First-principles data

| formula | system | theory | remark | oxygen-17 quadrupolar coupling C_Q [MHz] |
|---|---|---|---|---|
| InGaZnO$_{4}$ with an amorphous structure | O atom (bonded to 2 In and 2 Zn; 3.11 Å from the defect) at an O vacancy holding one H (charge +1; as H on metal; the missing O was bonded to 3 In and 1 Zn; nearest metals In at 2.1 Å, In at 2.3 Å, In at 2.4 Å, Zn at 2.4 Å and Zn at 3.0 Å) | HSE06 on r2SCAN geometries | such values missed their lab check; a learned potential made the glass | 4.27 |